isolated slab with 2 metal-atom layers built from bulk P21/c HfO$_{2}$ in the ($\bar{1}$11) orientation, unpassivated | LDA on r²SCAN+rVV10 geometries (remark: not checked against measurements) | specific surface energy (mean of both faces) 1.36 J/m² | total energy relative to the bulk m-phase (P21/c) 927.7 meV per cation | absolute value of the vacuum-level discontinuity across the film 0.00 eV